Computed values

When AuRb2Fr3Sb2 (R-3m) is calculated with r2SCAN+rVV10, the electric field gradient V_zz at Rb is 2.87 ×10²¹ V/m², the asymmetry parameter of the electric field gradient at Rb is 0.00, the magnitude of the Rb quadrupole coupling constant is 9.28 MHz, the highest pure quadrupole resonance frequency of rubidium is 4.64 MHz, the electric field gradient V_zz at Sb is 13.3 ×10²¹ V/m² and the asymmetry parameter of the electric field gradient at Sb is 0.00.
We ran r²SCAN on Co4YB4 (P42/nmc) and found that its electric field gradient V_zz at B is -0.59 ×10²¹ V/m², its asymmetry parameter of the electric field gradient at B is 0.31, its magnitude of the B quadrupole coupling constant is 0.583 MHz and its highest pure quadrupole resonance frequency of boron is 0.296 MHz.
We ran r²SCAN on Sc8GeAs5 (I-4) and found that its electric field gradient V_zz at Ge is 4.60 ×10²¹ V/m², its asymmetry parameter of the electric field gradient at Ge is 0.00, its magnitude of the Ge quadrupole coupling constant is 21.8 MHz and its highest pure quadrupole resonance frequency of germanium is 3.64 MHz.
We ran r2SCAN+U on PuTlNa2Cl8 (P2/m) and found that its electric field gradient V_zz at Na is 0.38 ×10²¹ V/m², its asymmetry parameter of the electric field gradient at Na is 0.05, its magnitude of the Na quadrupole coupling constant is 0.968 MHz, its highest pure quadrupole resonance frequency of sodium is 0.484 MHz, its electric field gradient V_zz at Tl is -21.9 ×10²¹ V/m² and its asymmetry parameter of the electric field gradient at Tl is 0.37.
When MgPo2 (Pa-3) is calculated with r2SCAN+rVV10, the electric field gradient V_zz at Mg is 0.28 ×10²¹ V/m², the asymmetry parameter of the electric field gradient at Mg is 0.00, the magnitude of the Mg quadrupole coupling constant is 1.34 MHz, the highest pure quadrupole resonance frequency of magnesium is 0.401 MHz, the electric field gradient V_zz at Po is 150 ×10²¹ V/m² and the asymmetry parameter of the electric field gradient at Po is 0.00.
We ran r²SCAN on Mg2Sc (I4/mmm) and found that its electric field gradient V_zz at Sc is -0.80 ×10²¹ V/m², its asymmetry parameter of the electric field gradient at Sc is 0.00, its magnitude of the Sc quadrupole coupling constant is 4.28 MHz, its highest pure quadrupole resonance frequency of scandium is 0.917 MHz, its electric field gradient V_zz at Mg is -0.23 ×10²¹ V/m² and its asymmetry parameter of the electric field gradient at Mg is 0.00.
We ran r²SCAN on MnMg2CaS4 (I4/mmm) and found that its electric field gradient V_zz at Ca is 1.83 ×10²¹ V/m², its asymmetry parameter of the electric field gradient at Ca is 0.00, its magnitude of the Ca quadrupole coupling constant is 1.81 MHz, its highest pure quadrupole resonance frequency of calcium is 0.388 MHz, its electric field gradient V_zz at Mg is -0.34 ×10²¹ V/m² and its asymmetry parameter of the electric field gradient at Mg is 0.00.
We ran r2SCAN+rVV10 on CeLaN2I (P21/m) and found that its electric field gradient V_zz at La is 12.3 ×10²¹ V/m², its asymmetry parameter of the electric field gradient at La is 0.19, its magnitude of the La quadrupole coupling constant is 61.3 MHz, its highest pure quadrupole resonance frequency of lanthanum is 13.1 MHz, its electric field gradient V_zz at Ce is 21.4 ×10²¹ V/m² and its asymmetry parameter of the electric field gradient at Ce is 0.10.
When CoV2Ti8 (C2/m) is calculated with r²SCAN, the electric field gradient V_zz at V is 1.39 ×10²¹ V/m², the asymmetry parameter of the electric field gradient at V is 0.27, the magnitude of the V quadrupole coupling constant is 1.74 MHz, the highest pure quadrupole resonance frequency of vanadium is 0.370 MHz, the electric field gradient V_zz at Co is -1.33 ×10²¹ V/m² and the asymmetry parameter of the electric field gradient at Co is 0.52.
We ran r2SCAN+rVV10 on CdBF4Br (C2/m) and found that its electric field gradient V_zz at Cd is 10.6 ×10²¹ V/m², its asymmetry parameter of the electric field gradient at Cd is 0.96, its electric field gradient V_zz at B is 0.31 ×10²¹ V/m², its asymmetry parameter of the electric field gradient at B is 0.19, its magnitude of the B quadrupole coupling constant is 0.307 MHz and its highest pure quadrupole resonance frequency of boron is 0.154 MHz.
We ran r²SCAN on La2Ag2O2SeS (P4mm) and found that its electric field gradient V_zz at Se is 10.7 ×10²¹ V/m², its asymmetry parameter of the electric field gradient at Se is 0.00, its electric field gradient V_zz at S is 2.66 ×10²¹ V/m², its asymmetry parameter of the electric field gradient at S is 0.00, its magnitude of the S quadrupole coupling constant is 4.46 MHz and its highest pure quadrupole resonance frequency of sulfur is 2.23 MHz.
When Rh2O3(II)-type ferric oxide is calculated with r2SCAN+U, the electric field gradient V_zz at Fe is 3.96 ×10²¹ V/m² and the asymmetry parameter of the electric field gradient at Fe is 0.63.
When CdB3O3(OH)5·H2O (P-1) is calculated with r2SCAN+rVV10, the electric field gradient V_zz at Cd is 3.43 ×10²¹ V/m² and the asymmetry parameter of the electric field gradient at Cd is 0.65.
We ran r²SCAN on Al2AuPd8 (C2/m) and found that its electric field gradient V_zz at Al is -0.91 ×10²¹ V/m², its asymmetry parameter of the electric field gradient at Al is 0.95, its magnitude of the Al quadrupole coupling constant is 3.22 MHz and its highest pure quadrupole resonance frequency of aluminum is 0.860 MHz.
We ran r2SCAN+rVV10 on Mg5TeSe4 (I-4m2) and found that its electric field gradient V_zz at Te is 9.57 ×10²¹ V/m² and its asymmetry parameter of the electric field gradient at Te is 0.00.
We ran r²SCAN on K3P6N11 (P4132) and found that its electric field gradient V_zz at P is 4.93 ×10²¹ V/m² and its asymmetry parameter of the electric field gradient at P is 0.71.
When C2H8AuBrN4S2 (C2/c) is calculated with r2SCAN+rVV10, the electric field gradient V_zz at Br is -2.78 ×10²¹ V/m², the asymmetry parameter of the electric field gradient at Br is 0.94, the magnitude of the Br quadrupole coupling constant is 20.7 MHz and the highest pure quadrupole resonance frequency of bromine is 11.8 MHz.
We ran r²SCAN on Y3Rh9Zn3Si2 (P-62m) and found that its electric field gradient V_zz at Y is 4.76 ×10²¹ V/m², its asymmetry parameter of the electric field gradient at Y is 0.36, its electric field gradient V_zz at Zn is -1.14 ×10²¹ V/m², its asymmetry parameter of the electric field gradient at Zn is 0.57, its magnitude of the Zn quadrupole coupling constant is 3.37 MHz and its highest pure quadrupole resonance frequency of zinc is 0.958 MHz.
When SnTi2O6 (P-31m) is calculated with r²SCAN, the electric field gradient V_zz at O is 6.87 ×10²¹ V/m², the asymmetry parameter of the electric field gradient at O is 0.44, the magnitude of the O quadrupole coupling constant is 4.25 MHz and the highest pure quadrupole resonance frequency of oxygen is 1.23 MHz.
We ran r²SCAN on InAgBa2 (P4/mmm) and found that its electric field gradient V_zz at In is -12.7 ×10²¹ V/m², its asymmetry parameter of the electric field gradient at In is 0.00, its magnitude of the In quadrupole coupling constant is 236 MHz and its highest pure quadrupole resonance frequency of indium is 39.4 MHz.
When TiMoB (Cmcm) is calculated with r²SCAN, the electric field gradient V_zz at Ti is 1.13 ×10²¹ V/m², the asymmetry parameter of the electric field gradient at Ti is 0.07, the magnitude of the Ti quadrupole coupling constant is 6.72 MHz, the highest pure quadrupole resonance frequency of titanium is 1.44 MHz, the electric field gradient V_zz at Mo is -2.42 ×10²¹ V/m² and the asymmetry parameter of the electric field gradient at Mo is 0.92.
We ran r²SCAN on ordered Mg0.5Zn0.5Pt2Ga (R-3m) and found that its electric field gradient V_zz at Mg is -0.07 ×10²¹ V/m², its asymmetry parameter of the electric field gradient at Mg is 0.00, its magnitude of the Mg quadrupole coupling constant is 0.355 MHz, its highest pure quadrupole resonance frequency of magnesium is 0.106 MHz, its electric field gradient V_zz at Zn is -1.31 ×10²¹ V/m² and its asymmetry parameter of the electric field gradient at Zn is 0.00.
When Fe2SrPN (Cmcm) is calculated with r²SCAN, the electric field gradient V_zz at Sr is 5.47 ×10²¹ V/m², the asymmetry parameter of the electric field gradient at Sr is 0.59, the magnitude of the Sr quadrupole coupling constant is 40.3 MHz, the highest pure quadrupole resonance frequency of strontium is 6.53 MHz, the electric field gradient V_zz at Fe is -2.51 ×10²¹ V/m² and the asymmetry parameter of the electric field gradient at Fe is 0.57.
When MgCo2Al (P4/mmm) is calculated with r²SCAN, the electric field gradient V_zz at Mg is -0.10 ×10²¹ V/m², the asymmetry parameter of the electric field gradient at Mg is 0.00, the magnitude of the Mg quadrupole coupling constant is 0.458 MHz, the highest pure quadrupole resonance frequency of magnesium is 0.137 MHz, the electric field gradient V_zz at Co is -2.37 ×10²¹ V/m² and the asymmetry parameter of the electric field gradient at Co is 0.00.